Simulation summary

crystal & symmetry & theory & a [Å] & lattice parameter c [Å] & density [g/cm3] & mean nearest-neighbour distance [Å] \\
\hline
tetragonal ordered Ge0.25Si0.75 & P-4m2 & r2SCAN & 3.883 & 5.490 & 3.148 & 2.370 \\